Relaxed structures from a DFT study of an In vacancy near the interface of HfO2 on In-terminated InAs(001)

They can include metastable forms and reference structures, such as a clean host or a free molecule. Learned potentials proposed many of the starting structures, and made any amorphous part.

A periodic cell (As40H2Hf42In47O95, net moment 1 μB), relaxed in r2SCAN:
226
Lattice="12.2171 0 0 0 12.2171 0 -0.5656 0.4822 28.2393" pbc="T T T"
In 5.724 9.627 0.045
H 4.511 5.3 0.063
In 5.751 3.523 0.294
In 3.341 0.657 0.364
In 11.821 3.116 0.386
In 8.681 6.947 0.465
In 9.348 12.022 0.501
In 3.099 6.33 0.717
As 10.718 8.106 1.562
As 1.259 4.73 1.756
As 7.426 4.973 1.755
As 7.415 10.822 1.769
As 4.367 8.244 1.926
As 10.672 1.481 1.994
As 4.683 1.824 2.231
In 11.898 6.393 3.182
In 8.974 3.269 3.264
In 9.079 9.273 3.26
In 2.558 9.747 3.335
In 2.794 3.27 3.402
In 5.878 6.504 3.357
In 0.328 11.937 3.353
In 6.087 0.069 3.532
As 1.297 7.849 4.748
As 10.508 4.789 4.784
As 4.361 4.877 4.813
As 10.532 10.891 4.796
As 1.331 1.678 4.876
As 7.528 1.775 4.899
As 7.5 7.889 4.876
As 4.393 10.869 4.937
In 5.896 3.313 6.333
In 12.023 3.261 6.345
In 2.825 6.378 6.344
In 11.996 9.319 6.343
In 9.064 0.205 6.38
In 2.921 0.251 6.427
In 8.981 6.288 6.353
In 5.946 9.35 6.435
As 10.562 1.721 7.91
As 4.407 1.801 7.921
As 1.312 4.826 7.883
As 7.423 4.81 7.884
As 4.387 7.823 7.912
As 10.501 7.798 7.896
As 1.379 10.835 7.851
As 7.509 10.892 7.913
In 9 3.283 9.344
In 5.912 0.195 9.376
In 2.839 3.309 9.426
In 2.873 9.338 9.45
In -0.15 12.327 9.38
In -0.191 6.339 9.474
In 5.891 6.308 9.453
In 8.996 9.299 9.456
As 7.473 1.747 10.811
As 1.304 1.709 10.886
As 4.445 10.843 10.943
As 4.321 4.849 11.003
As 10.434 4.825 10.953
As 7.429 7.799 11.014
As 1.344 7.854 11.043
As 10.661 10.72 10.95
In 8.995 12.303 12.151
In 6.01 3.337 12.316
In 11.94 3.213 12.371
In 2.836 12.371 12.353
In 2.803 6.349 12.635
In 8.932 6.294 12.595
In 5.946 9.339 12.57
In -0.019 9.37 12.753
As 4.507 1.689 13.655
As 10.251 1.7 13.741
As 7.711 10.844 13.877
As 1.236 4.618 14.025
As 7.359 4.703 14.143
As 10.569 7.685 14.177
As 4.305 7.961 14.185
As 1.537 11.065 14.235
In 5.995 12.363 15.105
In 3.074 3.161 15.203
In 11.849 0.415 15.289
In 8.522 2.712 15.481
In 11.495 5.553 15.509
In 5.597 6.094 15.486
In 9.334 9.521 15.597
In 3.246 9.73 15.927
O 11.046 10.797 16.046
O 3.921 4.885 16.08
O 10.065 4.129 16.154
O 5.201 10.806 16.238
O 6.673 1.677 16.467
O 2.746 1.717 16.618
O -0.143 1.995 16.801
H 8.275 9.321 16.955
O 9.417 1.677 17.201
O 1.569 9.236 17.312
O 10.924 8.313 17.628
O 11.782 5.35 17.712
O 5.609 6.317 17.678
O 8.424 6.508 17.675
Hf -0.287 10.066 17.705
Hf 10.704 3.202 17.821
O 4.134 9.04 17.817
Hf 1.464 1.696 18.013
Hf 3.875 5.263 18.069
Hf 5.689 10.344 18.171
Hf 5.834 1.796 18.271
O 4.693 3.343 18.337
O 0.793 11.928 18.28
Hf 10.23 6.688 18.511
O 7.537 11.369 18.54
O 4.906 12.265 18.51
O 2.273 3.883 18.564
O 10.13 10.88 18.643
O 2.289 6.511 18.703
Hf 9.077 0.471 18.793
Hf 7.071 6.787 19.007
O 6.908 8.857 19.016
Hf 2.577 8.654 19.06
O 0.096 3.086 19.225
O 9.739 4.56 19.177
O 7.54 1.997 19.285
Hf 0.765 5.146 19.425
O 2.584 1.245 19.681
O 10.02 2.087 19.673
O 0.463 9.591 19.669
Hf 8.646 9.93 19.72
O 2.913 10.55 19.762
O 9.027 7.755 19.886
O 11.747 6.816 20.003
O 4.342 5.088 20.071
O 7.231 5.052 20.108
Hf 3.449 3.206 20.247
O 4.334 7.879 20.198
Hf 8.463 3.467 20.324
O 5.35 10.438 20.256
Hf 1.222 11.49 20.319
O 5.016 1.883 20.464
Hf 4.24 12.097 20.46
O 11.734 12.508 20.594
O 8.978 11.827 20.763
O 2.12 4.893 21.003
Hf 11.525 2.373 21.104
O 1.828 7.823 21.144
Hf -0.07 8.379 21.253
O 10.222 9.515 21.255
Hf 3.452 6.481 21.424
O -0.291 4.511 21.466
O 6.883 7.286 21.484
Hf 5.611 8.879 21.492
O 7.666 9.749 21.711
O 1.241 2.492 21.801
O 2.634 12.122 21.818
O 5.802 12.339 21.912
O 9.703 3.241 22.019
O 6.98 3.264 22.041
Hf 8.879 7.948 22.039
O 8.883 5.848 22.09
O 0.411 10.419 22.147
Hf 10.561 11.51 22.058
O 3.695 2.924 22.325
Hf 6.913 5.285 22.3
O 5.007 5.567 22.5
Hf 5.5 1.956 22.605
O 11.139 1.18 22.702
O 10.859 7.413 22.692
O 4.237 8 22.788
Hf 1.413 4.42 22.881
Hf 10.563 5.106 22.867
Hf 7.146 11.388 23.125
Hf 2.32 1.392 23.163
O 5.564 10.09 23.231
O 2.751 5.797 23.361
O 9.027 12.225 23.433
Hf 9.738 1.972 23.919
O 0.124 5.592 23.916
O 8.604 8.071 24
O 10.832 10.61 24.006
O 4.08 1.012 24.051
O 6.734 1.105 24.083
O 11.054 3.496 24.198
Hf 0.728 10.523 24.22
O 0.969 12.584 24.261
O 1.743 3.049 24.354
O 6.817 5.347 24.355
Hf 4.638 6.108 24.421
O 0.344 8.564 24.627
Hf 4.279 9.179 24.554
O 9.821 5.725 24.727
O 2.731 10.506 24.671
O 8.386 3.066 24.948
Hf 10.546 7.834 24.864
O 5.819 7.799 25.029
O 7.728 10.572 24.954
O 3.308 7.523 25.279
O 10.615 0.957 25.435
O 4.206 4.532 25.506
Hf 9.603 11.235 25.568
Hf 11.56 4.77 25.778
Hf 7.469 8.634 25.77
Hf 8.176 4.91 25.924
Hf 1.375 7.24 25.86
Hf 3.937 12.128 25.905
Hf 6.995 1.832 25.99
Hf 0.333 1.093 26.104
Hf 2.596 3.623 26.148
O 9.67 9.215 26.056
O 5.034 10.354 26.056
O 0.141 11.105 26.193
O 2.399 1.351 26.346
O 1.412 5.238 26.279
O 11.543 6.791 26.25
O 5.278 1.15 26.605
O 8.118 6.809 26.619
O 8.251 0.496 26.675
O 0.151 3.022 26.777
O 6.836 3.667 26.983
O 9.987 4.429 27.051
O 1.626 8.019 27.538
O 6.915 8.927 27.685
O 10.327 11.416 27.659
O 3.502 11.563 27.824
O 3.311 3.245 27.905
As -0.174 10.991 27.984
O 0.484 0.482 28.106

A periodic cell (As40H2Hf42In47O95, charge -1), relaxed in r2SCAN:
226
Lattice="12.2171 0 0 0 12.2171 0 -0.5656 0.4822 28.2393" pbc="T T T"
O 0.697 0.625 0.268
In 5.942 3.345 0.357
In 8.876 7.05 0.354
In 9.239 11.901 0.386
In 0.105 2.677 0.526
As 4.489 1.492 1.553
As 1.485 4.713 1.555
As 10.256 1.679 1.74
As 7.543 5.055 1.701
As 4.365 7.821 1.664
As 0.48 9.851 1.726
As 7.338 10.771 1.761
As 10.886 8.061 1.952
In 3.048 3.109 3.038
In 11.936 12.257 2.987
In -0.048 6.069 3.241
In 5.895 0.197 3.265
In 8.841 3.301 3.279
In 5.88 6.37 3.29
In 2.655 9.104 3.263
In 8.968 9.362 3.352
As 1.362 1.573 4.542
As 4.304 10.759 4.682
As 7.423 1.682 4.848
As 4.377 4.716 4.753
As 10.499 4.696 4.784
As 7.455 7.8 4.85
As 10.523 10.887 4.837
As 1.314 7.601 4.938
In 12.076 3.077 6.189
In 2.817 12.316 6.206
In 5.873 3.214 6.325
In 8.977 6.233 6.336
In 5.858 9.332 6.302
In 12.005 9.265 6.324
In 8.973 0.171 6.362
In 2.903 6.145 6.412
As 4.296 1.662 7.813
As 1.361 10.79 7.835
As 10.552 1.665 7.858
As 1.272 4.655 7.874
As 7.405 4.745 7.87
As 4.394 7.772 7.886
As 10.48 7.759 7.887
As 7.434 10.816 7.878
In 9.004 3.236 9.32
In 5.848 12.366 9.33
In 2.817 3.182 9.415
In 5.902 6.278 9.441
In 12.013 6.26 9.436
In 2.872 9.287 9.425
In 8.957 9.255 9.444
In -0.183 12.282 9.36
As 7.435 1.703 10.775
As 1.263 1.642 10.913
As 4.291 4.805 10.962
As 10.409 4.789 10.958
As 1.317 7.815 11.018
As 7.404 7.774 11.041
As 10.611 10.7 10.952
As 4.418 10.807 10.95
In 8.924 12.263 12.188
In 5.975 3.298 12.301
In 11.916 3.184 12.39
In 2.829 12.344 12.386
In 2.791 6.325 12.622
In 8.914 6.271 12.616
In 5.951 9.36 12.611
In -0.045 9.348 12.743
As 4.479 1.69 13.694
As 10.201 1.693 13.755
As 1.226 4.599 14.025
As 7.722 10.808 13.965
As 7.311 4.689 14.14
As 10.563 7.663 14.191
As 4.274 7.963 14.183
As 1.486 11.066 14.246
In 6.006 12.389 15.142
In 3.08 3.201 15.265
In 11.804 0.458 15.355
In 8.516 2.744 15.54
In 11.518 5.553 15.549
In 5.562 6.105 15.516
In 9.427 9.425 15.784
In 3.213 9.747 15.968
O 3.882 4.941 16.128
O 11.053 10.83 16.084
O 10.056 4.165 16.171
O 5.139 10.846 16.237
O 6.669 1.736 16.482
O 2.699 1.769 16.656
O -0.17 2.042 16.828
H 8.159 9.362 16.954
O 9.401 1.732 17.246
O 1.545 9.292 17.34
O 10.857 8.4 17.582
O 11.778 5.401 17.732
O 5.604 6.372 17.673
O 8.429 6.568 17.678
O 4.104 9.108 17.837
Hf -0.278 10.155 17.785
Hf 10.687 3.268 17.884
Hf 1.43 1.756 18.074
Hf 3.859 5.342 18.145
Hf 5.673 10.411 18.19
Hf 5.829 1.873 18.322
O 0.757 11.99 18.315
O 4.687 3.422 18.358
Hf 10.236 6.755 18.531
O 4.899 12.34 18.511
O 2.264 3.966 18.635
O 7.526 11.43 18.571
O 2.258 6.578 18.729
O 10.114 10.938 18.676
Hf 9.067 0.535 18.869
Hf 7.068 6.835 19.018
O 6.882 8.916 19.04
Hf 2.549 8.716 19.119
O 9.734 4.645 19.205
O 7.536 2.065 19.333
O 0.083 3.148 19.257
Hf 0.753 5.227 19.508
O 2.573 1.326 19.711
O 10.007 2.174 19.699
O 0.441 9.638 19.715
Hf 8.627 9.988 19.77
O 2.868 10.633 19.78
O 9.011 7.81 19.88
O 11.751 6.921 20.001
O 7.198 5.098 20.089
O 4.344 5.169 20.134
O 4.302 7.92 20.174
O 5.303 10.503 20.235
Hf 3.44 3.272 20.309
Hf 8.456 3.552 20.39
Hf 1.192 11.553 20.423
O 5.002 1.944 20.465
Hf 4.205 12.172 20.48
O 11.698 0.37 20.618
O 8.972 11.878 20.814
O 2.134 4.998 21.085
Hf 11.509 2.426 21.166
O 1.811 7.9 21.171
O 10.213 9.558 21.313
Hf -0.085 8.471 21.368
O -0.289 4.593 21.486
Hf 3.447 6.614 21.507
O 6.83 7.31 21.46
Hf 5.613 8.963 21.469
O 7.667 9.771 21.685
O 1.229 2.564 21.852
O 2.622 12.21 21.85
O 5.782 12.382 21.905
O 6.912 3.329 22.048
O 9.725 3.297 22.036
Hf 8.838 7.942 22.021
O 8.802 5.818 22.093
O 0.38 10.53 22.152
Hf 10.562 11.568 22.157
O 3.703 2.982 22.348
Hf 6.813 5.332 22.338
Hf 5.465 1.983 22.634
O 10.799 7.362 22.612
O 4.908 5.68 22.654
O 4.171 8.21 22.699
O 11.173 1.231 22.77
Hf 1.393 4.467 22.929
Hf 10.514 5.13 22.883
O 5.64 10.138 23.218
Hf 7.174 11.474 23.169
Hf 2.287 1.459 23.289
O 2.615 5.992 23.533
O 9.049 12.33 23.477
O 0.127 5.698 23.948
O 8.59 8.066 23.96
O 4.044 1.019 24.137
O 6.665 1.104 24.08
O 10.883 10.677 24.113
Hf 9.907 1.944 24.172
O 11.13 3.565 24.21
O 0.364 8.549 24.287
Hf 0.768 10.64 24.326
O 0.993 0.421 24.351
O 1.842 3.178 24.371
O 6.792 5.333 24.377
Hf 4.359 9.24 24.542
Hf 4.678 6.025 24.643
O 9.821 5.77 24.714
O 2.787 10.526 24.694
Hf 10.575 7.847 24.808
O 8.385 3.045 24.916
O 7.756 10.578 24.946
O 5.871 7.813 24.974
Hf 1.441 7.063 25.237
O 3.394 7.596 25.227
O 4.19 4.282 25.385
O 10.733 0.924 25.653
Hf 7.507 8.651 25.718
Hf 9.606 11.223 25.746
Hf 11.566 4.799 25.861
Hf 6.899 1.858 25.955
Hf 8.25 4.878 25.951
O 9.656 9.108 26.025
O 5.125 10.384 26.066
Hf 3.831 12.146 26.056
O 1.505 5.291 26.241
O 11.648 6.858 26.151
Hf 2.578 3.525 26.317
O 0.466 11.039 26.33
O 2.411 1.406 26.489
O 8.195 0.589 26.563
Hf 0.377 0.919 26.601
O 8.124 6.789 26.617
O 5.264 1.064 26.732
O 0.303 3.097 26.705
O 6.855 3.663 26.988
O 9.973 4.423 26.981
O 1.694 7.999 27.1
H 4.479 6.466 27.195
O 7.033 8.955 27.679
O 3.206 11.033 27.703
O 9.976 11.181 27.654
In 1.435 9.91 27.839
O 3.366 4.275 28.005
In 2.889 6.468 28.142
In 5.168 9.971 28.226

A periodic cell (As40H2Hf42In47O95, charge +1), relaxed in r2SCAN:
226
Lattice="12.2171 0 0 0 12.2171 0 -0.5656 0.4822 28.2393" pbc="T T T"
H 4.557 5.231 0.02
In 5.751 3.501 0.214
In 3.336 0.667 0.339
In 11.793 3.097 0.314
In 8.699 6.979 0.4
As 0.299 10.798 0.593
In 9.194 12.091 0.592
In 3.094 6.186 0.678
As 10.722 8.096 1.585
As 7.424 4.98 1.691
As 1.258 4.638 1.755
As 4.544 8.041 1.799
As 10.374 1.732 1.945
As 7.383 10.753 1.86
As 4.706 1.81 2.201
In 11.889 6.314 3.125
In 12.029 12.126 3.078
In 8.845 3.411 3.328
In 9.059 9.186 3.311
In 2.799 3.188 3.399
In 5.933 6.37 3.366
In 6.099 0.097 3.528
In 3.164 9.107 3.684
As 1.242 1.542 4.739
As 4.331 4.82 4.834
As 10.506 4.801 4.826
As 1.246 7.762 4.801
As 10.462 10.862 4.827
As 7.514 1.782 4.949
As 7.471 7.819 4.921
As 4.452 10.906 5.023
In 12.017 3.169 6.283
In 2.788 0.209 6.411
In 9.032 0.188 6.418
In 5.861 3.28 6.374
In 2.812 6.29 6.407
In 8.982 6.272 6.412
In 11.998 9.358 6.356
In 5.984 9.315 6.506
As 4.334 1.744 7.9
As 10.561 1.694 7.922
As 1.265 4.746 7.889
As 7.407 4.778 7.913
As 4.374 7.789 7.929
As 10.516 7.804 7.909
As 1.361 10.802 7.911
As 7.512 10.875 7.98
In 5.865 0.178 9.387
In 2.822 3.274 9.444
In 8.995 3.254 9.358
In -0.172 12.315 9.419
In 5.889 6.287 9.477
In 12.015 6.31 9.48
In 2.882 9.299 9.487
In 9.016 9.274 9.502
As 7.451 1.721 10.811
As 1.292 1.691 10.912
As 4.303 4.831 11.007
As 10.424 4.804 10.96
As 7.423 7.784 11.034
As 10.656 10.711 10.996
As 4.439 10.821 10.969
As 1.336 7.823 11.055
In 8.952 12.272 12.185
In 5.989 3.312 12.318
In 11.934 3.206 12.391
In 2.84 12.365 12.371
In 8.936 6.282 12.604
In 5.966 9.346 12.605
In 2.796 6.327 12.655
In -0.008 9.354 12.775
As 4.503 1.677 13.674
As 10.235 1.692 13.73
As 7.729 10.811 13.939
As 1.248 4.594 14.034
As 7.343 4.704 14.123
As 10.581 7.665 14.169
As 4.306 7.95 14.176
As 1.533 11.063 14.231
In 6 12.355 15.119
In 3.094 3.162 15.241
In 11.833 0.418 15.297
In 8.534 2.747 15.477
In 11.532 5.566 15.518
In 5.604 6.1 15.499
In 9.395 9.449 15.687
In 3.242 9.714 15.937
O 11.093 10.766 16.001
O 10.093 4.148 16.122
O 3.928 4.903 16.072
O 5.148 10.811 16.224
O 6.685 1.703 16.433
O 2.755 1.705 16.625
O -0.128 1.983 16.784
H 8.227 9.264 16.941
O 9.432 1.714 17.148
O 1.589 9.233 17.295
O 10.919 8.316 17.578
O 11.799 5.362 17.695
O 5.628 6.33 17.659
O 8.433 6.519 17.663
Hf -0.259 10.075 17.701
Hf 10.725 3.218 17.809
O 4.144 9.028 17.806
Hf 1.469 1.678 18.025
Hf 3.88 5.288 18.076
Hf 5.683 10.356 18.171
Hf 5.838 1.811 18.255
O 4.707 3.365 18.321
O 0.807 11.918 18.272
O 7.539 11.37 18.446
Hf 10.238 6.698 18.508
O 10.131 10.862 18.541
O 4.916 12.282 18.498
O 2.291 3.912 18.56
Hf 9.079 0.47 18.725
O 2.298 6.533 18.701
Hf 7.086 6.803 19.006
O 6.911 8.872 19
O 9.75 4.57 19.149
Hf 2.594 8.665 19.074
O 7.556 2 19.242
O 0.116 3.094 19.199
Hf 0.779 5.162 19.431
O 10.035 2.091 19.624
O 2.618 1.28 19.676
O 0.479 9.587 19.659
Hf 8.659 9.938 19.68
O 2.921 10.578 19.741
O 9.025 7.754 19.876
O 11.752 6.84 19.989
O 4.367 5.118 20.06
O 7.25 5.059 20.099
Hf 3.472 3.218 20.24
O 4.337 7.915 20.203
O 5.361 10.461 20.245
Hf 8.475 3.462 20.296
O 5.051 1.899 20.446
Hf 1.218 11.467 20.357
Hf 4.251 12.124 20.459
O 9.02 11.813 20.615
O 11.755 12.535 20.556
O 2.146 4.916 20.994
Hf 11.542 2.379 21.083
O 1.832 7.838 21.145
O 10.228 9.525 21.206
Hf -0.069 8.399 21.268
O -0.275 4.541 21.427
Hf 3.468 6.508 21.427
O 6.885 7.307 21.472
Hf 5.633 8.917 21.503
O 7.684 9.776 21.702
O 1.261 2.524 21.774
O 2.635 12.127 21.81
O 5.786 12.344 21.942
O 7.001 3.267 22.036
O 9.724 3.258 21.969
Hf 8.88 7.986 22.036
Hf 10.529 11.543 22.015
O 8.878 5.88 22.093
O 0.377 10.437 22.151
O 3.722 2.921 22.309
Hf 6.918 5.294 22.278
O 5.015 5.588 22.503
Hf 5.517 1.963 22.609
O 11.197 1.192 22.693
O 10.855 7.438 22.688
Hf 10.573 5.135 22.83
O 4.238 8.026 22.788
Hf 1.418 4.448 22.864
Hf 2.311 1.409 23.149
O 8.949 12.398 23.122
Hf 7.159 11.425 23.22
O 5.589 10.082 23.256
O 2.761 5.815 23.36
Hf 9.733 1.975 23.865
O 0.127 5.622 23.898
O 8.608 8.101 24.011
O 10.712 10.67 23.964
O 4.066 1.027 24.056
O 6.705 1.087 24.14
O 11.056 3.522 24.132
O 1.772 3.081 24.321
O 6.816 5.356 24.343
Hf 0.629 10.566 24.29
O 0.992 12.614 24.282
Hf 4.643 6.124 24.428
Hf 4.245 9.197 24.547
O 9.812 5.725 24.705
O 0.3 8.58 24.661
O 2.681 10.507 24.733
O 8.385 3.05 24.949
Hf 10.536 7.819 24.892
O 5.807 7.827 25.044
O 7.88 10.635 24.973
O 3.296 7.533 25.277
O 10.556 1.004 25.431
O 4.198 4.554 25.533
Hf 11.556 4.743 25.738
Hf 7.471 8.706 25.722
Hf 9.842 11.209 25.819
Hf 8.175 4.923 25.887
Hf 1.36 7.234 25.856
Hf 3.935 12.159 25.885
Hf 7.036 1.81 26.023
O 5.071 10.394 26.017
Hf 0.293 0.981 26.145
Hf 2.584 3.609 26.128
O 9.707 9.178 26.148
O -0.167 11.172 26.082
O 2.378 1.33 26.349
O 1.404 5.219 26.263
O 11.54 6.756 26.254
O 5.281 1.182 26.613
O 8.096 6.832 26.59
O 8.269 0.458 26.758
O 0.107 2.993 26.751
O 6.836 3.667 26.981
O 9.975 4.443 27.02
O 1.647 7.929 27.567
O 6.951 8.989 27.669
O 3.563 11.57 27.838
O 3.274 3.238 27.91
O 10.355 11.585 28.015
O 0.588 0.586 28.207
In 5.216 10.19 28.224

A periodic cell (As40H2Hf42In47O95, charge -3), relaxed in r2SCAN:
226
Lattice="12.2171 0 0 0 12.2171 0 -0.5656 0.4822 28.2393" pbc="T T T"
In 5.655 9.504 0.002
O 0.856 0.714 0.055
In 11.982 2.674 0.287
In 8.683 6.942 0.445
In 9.086 11.872 0.547
In 2.863 5.905 0.681
In 2.718 12.092 0.951
As 10.71 8.122 1.595
As 4.428 1.754 1.666
As 7.391 4.915 1.725
As 4.402 7.767 1.759
As 0.989 10.341 1.787
As 10.329 1.508 1.909
As 1.028 4.479 1.851
As 7.18 10.711 1.865
In 8.788 3.184 3.246
In 11.728 6.272 3.181
In 5.712 0.173 3.295
In 2.807 3.041 3.26
In 2.721 9.197 3.321
In 8.95 9.202 3.25
In 12.04 12.126 3.296
In 5.867 6.306 3.366
As 1.243 1.584 4.843
As 7.315 1.639 4.847
As 4.271 4.703 4.804
As 10.353 4.67 4.818
As 1.21 7.601 4.834
As 7.417 7.78 4.907
As 4.305 10.748 4.861
As 10.368 10.786 4.88
In 5.8 3.197 6.338
In 11.95 3.162 6.311
In 11.95 9.222 6.307
In 2.778 12.289 6.349
In 8.872 0.123 6.366
In 2.76 6.177 6.382
In 8.888 6.197 6.388
In 5.87 9.305 6.395
As 10.445 1.634 7.885
As 4.274 1.656 7.894
As 1.214 4.694 7.947
As 7.321 4.712 7.92
As 4.316 7.742 7.893
As 10.438 7.725 7.914
As 1.279 10.734 7.887
As 7.406 10.801 7.973
In 2.773 3.19 9.442
In 8.937 3.21 9.355
In 2.827 9.258 9.449
In 11.964 12.27 9.37
In 5.815 12.353 9.393
In 5.825 6.264 9.457
In 11.963 6.277 9.496
In 8.947 9.227 9.479
As 7.399 1.686 10.835
As 1.221 1.626 10.914
As 4.251 4.792 11.004
As 10.367 4.765 10.983
As 7.363 7.749 11.05
As 10.588 10.678 10.99
As 4.379 10.778 10.976
As 1.291 7.805 11.07
In 8.892 12.232 12.213
In 5.945 3.294 12.332
In 11.895 3.17 12.401
In 2.803 12.34 12.383
In 8.882 6.256 12.621
In 5.94 9.351 12.623
In 2.768 6.311 12.656
In -0.049 9.36 12.773
As 4.459 1.67 13.705
As 10.194 1.664 13.752
As 1.226 4.57 14.04
As 7.715 10.77 13.994
As 7.291 4.69 14.158
As 10.558 7.643 14.172
As 4.276 7.942 14.196
As 1.504 11.054 14.256
In 6.004 12.369 15.139
In 11.819 0.435 15.332
In 3.096 3.198 15.287
In 8.522 2.753 15.514
In 11.531 5.562 15.537
In 5.571 6.109 15.554
In 9.475 9.364 15.827
In 3.238 9.717 15.973
O 11.108 10.774 16.027
O 10.08 4.161 16.138
O 3.896 4.933 16.148
O 5.129 10.84 16.245
O 6.669 1.718 16.466
O 2.743 1.748 16.665
O -0.139 2.005 16.803
H 8.162 9.319 16.935
O 9.424 1.748 17.186
O 1.595 9.243 17.327
O 10.893 8.361 17.543
O 11.803 5.381 17.71
O 5.633 6.352 17.702
O 8.44 6.559 17.676
Hf -0.224 10.134 17.747
Hf 10.721 3.255 17.848
O 4.154 9.06 17.835
Hf 1.456 1.704 18.064
Hf 3.899 5.307 18.178
Hf 5.688 10.394 18.197
Hf 5.839 1.843 18.311
O 4.717 3.393 18.349
O 0.814 11.94 18.258
Hf 10.25 6.732 18.519
O 7.539 11.427 18.483
O 4.914 12.312 18.532
O 2.298 3.942 18.648
O 10.133 10.899 18.554
O 2.304 6.558 18.717
Hf 9.089 0.51 18.783
Hf 7.101 6.848 19.045
O 6.934 8.921 18.989
Hf 2.61 8.678 19.127
O 0.122 3.112 19.205
O 9.756 4.619 19.166
O 7.56 2.044 19.291
Hf 0.782 5.201 19.491
O 2.594 1.272 19.702
O 10.046 2.146 19.651
O 0.489 9.63 19.674
Hf 8.661 9.986 19.722
O 2.929 10.602 19.782
O 9.041 7.796 19.863
O 11.772 6.906 19.975
O 7.253 5.095 20.1
O 4.372 5.111 20.165
O 4.373 7.902 20.198
Hf 3.428 3.232 20.347
Hf 8.483 3.512 20.348
O 5.369 10.481 20.259
Hf 1.251 11.523 20.422
O 11.78 0.368 20.541
O 5.018 1.924 20.475
Hf 4.264 12.149 20.51
O 9.044 11.86 20.652
Hf 11.58 2.407 21.12
O 2.142 5.023 21.066
O 1.849 7.888 21.135
O 10.256 9.567 21.197
Hf -0.047 8.47 21.304
O -0.264 4.564 21.385
O 6.901 7.345 21.443
Hf 3.489 6.58 21.531
Hf 5.641 8.964 21.536
O 7.716 9.802 21.697
O 1.339 2.591 21.782
O 2.669 12.194 21.855
O 5.829 12.378 21.944
O 6.977 3.323 22.041
O 9.758 3.269 21.984
Hf 8.892 8.008 22.03
O 8.879 5.882 22.073
O 0.428 10.496 22.138
Hf 10.567 11.562 22.075
Hf 6.915 5.342 22.332
O 3.778 3.003 22.372
O 5.06 5.803 22.639
O 10.865 7.457 22.623
O 11.285 1.202 22.724
Hf 5.531 1.977 22.656
O 4.123 8.257 22.718
Hf 10.595 5.152 22.802
Hf 1.465 4.513 22.949
O 9.006 12.439 23.179
Hf 2.351 1.476 23.258
O 5.647 10.137 23.276
Hf 7.194 11.475 23.308
O 2.811 5.868 23.456
O 0.131 5.715 23.829
O 10.781 10.651 23.937
Hf 9.851 1.976 23.974
O 8.629 8.088 23.971
O 4.094 1.035 24.099
O 6.712 1.111 24.147
O 11.158 3.562 24.09
O 1.096 0.438 24.383
O 1.887 3.174 24.371
O 6.863 5.332 24.374
Hf 0.642 10.633 24.373
O 0.364 8.603 24.59
Hf 4.29 9.241 24.566
O 9.87 5.759 24.666
Hf 4.733 6.043 24.657
Hf 10.604 7.856 24.835
O 2.678 10.47 24.784
O 8.427 3.069 24.87
O 5.901 7.876 24.921
O 7.874 10.646 25.034
O 3.423 7.54 25.344
O 4.239 4.277 25.481
O 10.624 1.058 25.554
Hf 11.613 4.81 25.726
Hf 7.541 8.682 25.744
Hf 1.436 7.274 25.801
Hf 8.334 4.926 25.895
Hf 7.011 1.908 26.014
Hf 9.831 11.223 25.983
O 1.449 5.284 26.088
O 9.716 9.119 26.06
O 5.055 10.43 26.07
Hf 3.911 12.228 26.07
O 11.596 6.816 26.221
O -0.129 11.203 26.152
Hf 0.338 1.003 26.329
Hf 2.554 3.594 26.332
O 2.434 1.476 26.5
O 0.28 3.138 26.611
O 8.171 6.808 26.611
O 8.25 0.638 26.721
O 5.306 1.208 26.679
H 5.359 6.226 26.79
O 6.971 3.75 26.944
O 10.062 4.353 26.966
O 1.685 7.814 27.572
O 6.898 8.89 27.66
In 5.332 4.775 27.88
O 9.864 11.131 27.889
O 3.455 11.46 27.885
O 3.23 4.602 28.007
